Computed values

Within r2SCAN meta-GGA, NiAs-type MoN [P63/mmc] (+1.5% biaxial strain in the (0001) plane) is found to have a DOS within ~0.2 eV of E_F of 0.465 states/eV per atom, an average electron speed at the Fermi level of 7.019 10⁵ m/s, an E_strained − E_unstrained of 9.146 meV atom⁻¹ and a mean in-plane stress σ_∥ (positive = tensile) of 9.515 GPa.